Computed values

r2SCAN0 predicts that Zr2InC MAX phase has an elastic constant C33 of 252 GPa, an elastic constant C44 of 84.5 GPa and an elastic constant C66 of 104 GPa.

optB88-vdW predicts that Zr2Ga [I4/mcm] has a net moment of 0.00 μB/atom.